{"formula": "GaN with SiO2 films on its polar faces", "case": "O atom (bonded to 4 Ga at 1.91 to 2.08 Å; 0.2 Å from the defect's centre; 1.4 Å into the GaN from the interface at the Ga face (0001) of GaN) at an N vacancy (charge +3; 1.3 Å into the GaN from the interface at the Ga face (0001) of GaN) in a stack", "xc": "r²SCAN ΔSCF on HSE06 geometries", "remark": "atoms' shifts narrowly missed their lab check; one small model of the interface; includes a wider rearrangement of the stack; atoms move off their sites; includes this model's interface dipole; not converged with the cell's size", "core-level O 1s binding-energy shift (relative to the mean line inside the amorphous SiO2 without the defect) [eV]": 1.28}
{"formula": "SiO2(101) (α-cristobalite, 4.9 single silanols/nm²)", "case": "reaction O-AlEt(OH)* + H2O → O-Al(OH)2* + C2H6 (co-reactant's ligand exchange; following O-H* + AlEt3 → O-AlEt2* + C2H6 and then O-AlEt2* + H2O → O-AlEt(OH)* + C2H6; the grafted Al is bonded to one O and one OH of the surface), 1.63 nm² cell", "xc": "HSE06-D3(BJ)//r²SCAN+rVV10 with a CCSD(T) cluster correction", "remark": "not checked against measurements", "reaction energy (from the separated reactants to the separated products) [eV]": -1.56, "reaction energy (from the separated reactants to the adsorbed products, before desorption) [eV]": -1.84, "desorption energy of the gaseous product [eV]": 0.28}
{"formula": "W2C", "sg": "P-31m", "case": "interstitial V", "xc": "optB86b-vdW on r²SCAN geometries", "remark": "not checked against measurements", "solution energy (against bulk V) [eV]": 3.73}
{"formula": "a-In-Ga-O (cation ratio In:Ga = 1:1)", "case": "O atom (bonded to 2 In and 1 Ga; 3.55 Å from the defect) at an O vacancy (charge +2; the missing O was bonded to 1 In and 3 Ga; nearest metals Ga at 2.2 Å, Ga at 2.3 Å, Ga at 2.3 Å, In at 2.7 Å and Ga at 3.0 Å)", "xc": "HSE06 on r²SCAN geometries", "remark": "such values missed their lab check; a learned potential made the glass", "quadrupole coupling C_Q of ¹⁷O [MHz]": 5.76}
{"formula": "Zn diffusion along the Σ3(112)[1-10] symmetric tilt GB in fcc Rh", "xc": "r2SCAN meta-GGA", "remark": "this method missed its lab check", "energy of the substitutional Zn above the most stable state of Zn there [eV]": 0.00, "energy of the pair of substitutional Zn and a vacancy on Rh sites above the most stable state of Zn there [eV]": 1.45, "energy of the Zn interstitial or interstitialcy above the most stable state of Zn there [eV]": 1.92}
{"formula": "fluorinated α-Al2O3(0001) with 10.2×10¹⁴ F/cm²", "case": "ligand transfer F* + Sn(acac)2 → acac* + SnF(acac), which hands acac to a top Al atom (originally bonded to 2 O and 2 F), 1.37 nm² cell", "xc": "RPBE//r²SCAN+rVV10", "remark": "not checked against measurements; the starting site has a lower form", "energy of the most strongly bound state found (relative to the separated reactants) [eV]": -1.52, "reaction energy (from the most strongly bound state found to the separated products) [eV]": 0.53}
{"formula": "a-InGaZnO (In:Ga:Zn = 1:4:1)", "case": "O atom (bonded to 2 Ga; 2.99 Å from the defect) at an O vacancy (charge +2; the missing O was bonded to 2 Ga and 1 Zn; nearest metals Ga at 2.1 Å, Ga at 2.4 Å, Ga at 2.8 Å, Ga at 3.0 Å and Zn at 3.2 Å)", "xc": "r2SCAN meta-GGA", "remark": "not checked against measurements; a learned potential made the glass; without the cell's charged background, about 0.2 eV higher per unit of positive charge; with the core hole its sign may differ", "initial-state O 1s binding-energy shift (relative to its element's mean in the defect-free film) [eV]": -0.40, "initial-state O 1s binding-energy shift (relative to the same atom without the defect) [eV]": 0.26}
{"formula": "H/Si(100)-(2×1) with one H at each end of every dimer", "case": "reaction Si-H* + Zr(NEtMe)4 → Si-NEtMe* + ZrH(NEtMe)3 (ligand's swap with surface hydrogen), 1.18 nm² cell", "xc": "rev-vdW-DF2//r²SCAN+rVV10", "remark": "not checked against measurements; crowded by its periodic images; the saddle covers only part of the step", "activation barrier (from the adsorbed state) [eV]": 0.86, "transition-state energy (relative to the separated reactants) [eV]": -0.02, "reverse barrier (from the adsorbed products) [eV]": 0.51}
{"formula": "dissociation of adsorbed SiH2CH3 into adsorbed CH3 and SiH2 on Ni/Si-terminated NiSi(010) (lattice parameters b < a < c)", "xc": "optB88-vdW//rev-vdW-DF2", "remark": "not checked against measurements; a bond is so stretched that an adsorbate may be little more than its pieces", "reaction energy (each species adsorbed separately) [eV]": -0.53}
{"formula": "Ge (germanium)", "case": "C-H pair (C_Ge–H_i), at the measured lattice, charge 0, spin 1/2, about C3v symmetry, nucleus: Ge with 4 Ge at 2.43 to 2.45 Å, 3.78 Å from the atom with the most spin, mean of 3 alike", "xc": "PBEsol on HSE06 geometries", "net spin on the atom (in its Voronoi cell) [electrons]": 0.033}
{"formula": "Sr-substituted polar orthorhombic Hf0.5Zr0.5O2 with Sr on 6.25% of cation sites and 3.12% of the O sites vacant to compensate it", "case": "(111) film at -2% biaxial strain, one quasi-random Hf15Zr15Sr2O62 cell, uniform polarization reversal with oxygen crossing the cation planes, through Pbcm", "xc": "DFT-LDA", "remark": "the same calculation in r2SCAN+rVV10 missed its lab check; real films switch at far lower fields", "intrinsic coercive field from the path's steepest slope (forward) [MV/cm]": 15.7, "intrinsic coercive field from the path's steepest slope (backward) [MV/cm]": 18.6}
{"formula": "Ru(tmm)(CO)3 adsorbed on Al-terminated RuAl(100) precovered with 5.0 C2H5 per nm²", "case": "1.61 nm² cell, tmm: trimethylenemethane", "xc": "RPBE//rev-vdW-DF2", "remark": "the same calculation in rev-vdW-DF2 missed its lab check on clean surfaces", "adsorption energy (negative if bound) [eV]": 0.20}
{"formula": "splitting of the silicon model compound SiF3-Si(OH)3 at the Si-Si bond by the F⁻ anion in water", "case": "3 further explicit waters, etchant at 1 mol/L, associative path", "xc": "r²SCAN-D4/SMD//B3LYP-D4", "remark": "this method missed its lab check; the change with temperature is unreliable", "log10 of the Eyring rate per bond in s⁻¹ (80 °C, 1 mol/L of etchant)": -3.0}
{"formula": "Ta2AlC", "sg": "P63/mmc", "case": "interstitial Fe (Fe_i) diffusion", "xc": "PBEsol on r²SCAN geometries", "remark": "not checked against measurements", "migration barrier (within the (001) plane) [eV]": 0.43, "upper bound on the migration barrier (in all three dimensions) [eV]": 5.67, "solution energy at the highest saddle (against bulk Fe) [eV]": 1.97}
{"formula": "the aqueous conversion of [MoO(C3H2O4)(OH)(H2O)2] (distorted octahedral, doublet, ligand bound by 2 carboxyl O) to [MoO(C3H2O4)(OH)(H2O)] (trigonal bipyramidal, doublet, ligand bound by 2 carboxyl O)", "case": "balanced by liquid water; ligand, in any protonation state: malonate", "xc": "ωB97M-V/SMD//B3LYP-D4 with no outer waters", "remark": "not checked against measurements", "standard Gibbs energy change at 25 °C [kJ/mol]": 7.9}
{"formula": "Al2O3/Si(001)", "case": "Al atom (bonded to 4 O at 1.82 to 2.04 Å and 1 Al at 2.78 Å; 1.6 Å from the defect's centre; 2.5 Å into the amorphous Al2O3 from the interface) at an O vacancy (charge 0; 2.8 Å into the amorphous Al2O3 from the interface) in a stack", "xc": "HSE06 ΔSCF", "remark": "atoms' shifts narrowly missed their lab check; one small model of the interface; the frozen core made Al's shifts 12% off in test molecules", "core-level Al 2p binding-energy shift (relative to the same atom without the defect) [eV]": -0.41}
{"formula": "bare monoclinic HfO2(001)", "case": "C atom (in C4F4; bonded to 2 C, and to Hf of the surface) of reacted hexafluorobutadiene (split into C4F4 (on Hf and O) and 2 × F (on Hf)), coverage 0.95 per nm²", "xc": "r²SCAN on r²SCAN+rVV10 geometries", "remark": "the surface is metastable, as it has a lower form; other products may be lower; less sure, as electrons probably drifted into a level that the hole pulls down", "Bader charge of C (with the core hole, counting its charge) [e]": -1.14, "adsorbate's gain of Bader electrons with the core hole (which overstates the charge transfer)": 0.43}
{"formula": "reaction Ru(EtCp)(dmpd)(g) + 29/3 O3(g) → Ru(s) + 14 CO2(g) + 9 H2(g) + H2O(g)", "case": "dmpd: 2,4-dimethylpentadienyl", "xc": "CCSD(T) with measured sublimation enthalpies", "reaction enthalpy at 298 K [eV]": -75.49}
{"formula": "low-density amorphous structure of InGaZnO4 at 4.75 grams per cubic centimetre", "case": "Zn atom (bonded to 3 O; 3.61 Å from the defect) at an O vacancy with one H 4.3 Å away (charge +1; as H on metal; the missing O was bonded to 2 In and 1 Ga; the metals nearest to the vacant site are Ga at 1.9 Å, In at 2.4 Å, In at 2.9 Å, Zn at 3.3 Å and Zn at 4.0 Å)", "xc": "LAK on r²SCAN geometries", "remark": "such values missed their lab check; a learned potential made the glass", "quadrupole coupling C_Q of ⁶⁷Zn [MHz]": 49.2}
{"formula": "β-trisilicon tetranitride", "sg": "P63/m", "case": "B-Ge pair (BSi–GeSi), in its lowest form at each charge", "xc": "HSE06 hybrid DFT", "remark": "not checked against measurements", "relaxation volume (charge 0) [Å³]": -2.7}
{"formula": "the reactant complex of the gas-phase ligand exchange SiH2(CH3)(N(CH3)2) + Al(CH3)3 → SiH(CH3)2(N(CH3)2) + AlH(CH3)2", "case": "singlet", "xc": "ωB97M-V//ωB97X-D3(BJ)", "remark": "not checked against measurements", "enthalpy at 298 K relative to the separated reactants [kJ/mol]": -100.7}
{"formula": "Zn interstitial in a-W39Si23N38", "case": "relaxed from the largest voids, mean over sites", "xc": "r2SCAN meta-GGA", "remark": "this method missed its lab check; a learned potential made the glass; an estimate, as the glass settled further at some sites; the glass settled further at some sites; single hops understate the barrier to diffusion", "solution energy at the easiest hop's saddle (against bulk Zn) [eV]": 1.62}
{"formula": "vapor-phase ligand-exchange reaction of Ti(N(CH3)2)4 with BCl3 to Ti(N(CH3)2)3Cl + BCl2N(CH3)2", "xc": "transition-state theory with Eckart tunneling on r²SCAN-D4//ωB97X-D3(BJ)", "remark": "not checked against measurements; in ωB97M-V at 300 °C it's limited by collisions, so only an upper bound; overstated, as the saddle lies below the reactants", "log10 of the rate constant in cm³ molecule⁻¹ s⁻¹ (100 °C, high-pressure limit)": -9.6, "log10 of the rate constant in cm³ molecule⁻¹ s⁻¹ (200 °C, high-pressure limit)": -9.5, "log10 of the rate constant in cm³ molecule⁻¹ s⁻¹ (300 °C, high-pressure limit)": -9.5, "log10 of the rate constant in cm³ molecule⁻¹ s⁻¹ (400 °C, high-pressure limit)": -9.5}
{"formula": "GaAs (gallium monoarsenide)", "case": "Ga-site Mn (MnGa), charge -1, spin 5/2, about Td symmetry, nucleus: Mn with 4 As at 2.51 Å, part of the defect and with the most spin", "xc": "PBEsol on HSE06 geometries", "remark": "transition-metal guests' couplings missed their lab check; the orbital term is left out, and may be large", "isotropic ⁵⁵Mn hyperfine coupling a [MHz]": -46.3, "axial ⁵⁵Mn hyperfine coupling b (A∥ = a + 2b) [MHz]": 0.00}